tetragonal Ag₂Cu intermetallic [P4/mmm]
functional: r²SCAN+SOC
volume: 15 Å³/atom

tetragonal ordered TiVGe₀.₅Si₀.₅ [P4mm]
functional: MACE-MPA-0 (machine-learned potential)
volume: 15 Å³/atom

Zn2Ni3In [R-3m]
functional: PET-OMat-S (machine-learned potential)
volume: 15 Å³/atom

tetragonal Cs₄RbCuO₂Te [P4/mmm]
functional: MACE-MPA-0 (machine-learned potential)
volume: 38 Å³/atom